1. tetragonal ScPd2Ag (No. 123): HSE06 hybrid DFT E_form -0.81 eV per atom
2. Rh2CuAl4 (P4/mmm): HSE06 hybrid DFT (remark: doubtful: it includes the strain energy of another functional's geometry) E_form -0.79 eV per atom
3. trigonal Ga3AlN2As2 (No. 156): DFT (PBEsol) E_form -0.23 eV per atom
4. WGeSi (Fdd2): r2SCAN meta-GGA E_form 0.09 eV per atom
5. orthorhombic As2Se5 (No. 43): PET-OMat-S+D3(BJ) (machine-learned potential) E_form 0.06 eV per atom
6. tetragonal K2HgSnTe4 (No. 121): DFT-LDA E_form -0.56 eV per atom
7. rhombohedral In5P2AsBi2 (No. 160): MACE-MPA-0 (machine-learned potential) E_form -0.08 eV per atom
8. monoclinic Li4H2O2BrCl (No. 6): r2SCAN meta-GGA E_form -1.73 eV per atom
9. tetragonal KNaLiVSe4 (No. 82): r²SCAN+D3(BJ) E_form -1.12 eV per atom
10. TaTi3Au2 (Amm2): vdW-DF-cx E_form -0.27 eV per atom
11. palmierite-type Sr3V2O8: vdW-DF2 E_form -3.30 eV per atom
12. monoclinic BaBi2S2O4 (No. 5): r²SCAN+D3(BJ) (remark: doubtful: it includes the strain energy of another functional's geometry) E_form -1.21 eV per atom
13. trigonal TiZrSeTe3 (No. 156): MS1 (remark: doubtful: it includes the strain energy of another functional's geometry) E_form -0.85 eV per atom
14. Rb5HBr3F (Cm): DFT (PBEsol) E_form -1.64 eV per atom
15. MgCdS2 (Cm): r2SCAN meta-GGA E_form -1.24 eV per atom
16. tetragonal CsIn4Br5 (No. 87): rev-vdW-DF2 (remark: doubtful: it includes the strain energy of another functional's geometry) E_form -1.06 eV per atom